Within r²SCAN, TiBeSi [Pnma] is found to have an energy of formation of -0.59 eV/atom. Within r²SCAN, LiNbIr6 [Fm-3m] is found to have an energy of formation of -0.28 eV/atom. Within r²SCAN+rVV10, KAsSeS [Cc] is found to have an energy of formation of -0.74 eV/atom. RbMn8As4Te2 [I4/mmm] was studied in r²SCAN, where its energy of formation equals -0.51 eV/atom. SrCaHgSn [P4/nmm] was studied in r²SCAN, where its energy of formation equals -0.74 eV/atom. Within r²SCAN, InTe (indium monotelluride) [P6_3/mmc] is found to have an energy of formation of -0.48 eV/atom. Experiment gives InTe (I4/mcm) a formation enthalpy of -17.2 kcal/mol (298 K). Within r²SCAN, YWN3 [Pnma] is found to have an energy of formation of -1.22 eV/atom. Within r²SCANh, IrTa3O9 [P6_322] is found to have an energy of formation of -2.61 eV/atom. Within r²SCAN+U, Ba2VWO6 [Fm-3m] is found to have an energy of formation of -2.86 eV/atom. Within r²SCAN+rVV10, Cs2NaPt3RhTe6 [R-3m] is found to have an energy of formation of -0.74 eV/atom. Within HSE, CsLuMg6S8 [R-3m] is found to have an energy of formation of -1.66 eV/atom. half-Heusler LuNiBi [F-43m] was studied in r²SCAN, where its energy of formation equals -0.69 eV/atom. Sc7Zn2B10 [Cmmm] was studied in r²SCAN, where its energy of formation equals -0.77 eV/atom. Within r²SCAN+rVV10, CsRbInSb2 [Pnma] is found to have an energy of formation of -0.52 eV/atom. NiPdO2 [Pmmm] was studied in r²SCAN+U, where its energy of formation equals -0.77 eV/atom. Be2B4C5 [I-4m2] was studied in r²SCAN, where its energy of formation equals 0.39 eV/atom. Sc2Mo3O12 [R-3c] was studied in r²SCAN, where its energy of formation equals -2.67 eV/atom. Within r²SCAN, SrLa3Mn4Sn4 [Pm] is found to have an energy of formation of -0.55 eV/atom. Ru2B3 [P6_3/mmc] was studied in r²SCAN, where its energy of formation equals -0.25 eV/atom. Within r²SCAN, Li5Ni4GaTi2O12 [C2] is found to have an energy of formation of -2.16 eV/atom. Within r²SCAN, CuNb2AsS2 [P-3m1] is found to have an energy of formation of -0.74 eV/atom. Within r²SCAN+rVV10, ZnGa2GeAs4 [I-42m] is found to have an energy of formation of -0.33 eV/atom. Within r²SCAN, La4ScGaAl2O12 [R-3] is found to have an energy of formation of -3.49 eV/atom. Within r²SCAN+U, YCuO3 [Pnma] is found to have an energy of formation of -2.29 eV/atom. SrTe2 [Pa-3] was studied in r²SCAN, where its energy of formation equals -1.26 eV/atom. Ba2Pt3O8 [R-3m] was studied in HSE, where its energy of formation equals -1.29 eV/atom. CaB3C [P4/mbm] was studied in r²SCAN, where its energy of formation equals -0.38 eV/atom. CsHg2NbMo2Te2Se4 [Cm] was studied in r²SCAN+rVV10, where its energy of formation equals -0.69 eV/atom. Ga6ON5 [R3m] was studied in r²SCAN, where its energy of formation equals -0.81 eV/atom. skippenite (Bi2TeSe2) was studied in r²SCAN, where its energy of formation equals -0.34 eV/atom. In the lab, it shows a formation enthalpy of -0.265 eV/atom. AgScTe2 [R3m] was studied in HSE, where its energy of formation equals -0.98 eV/atom. Lu5Zr2TiN8 [C2/m] was studied in r²SCAN, where its energy of formation equals -2.00 eV/atom.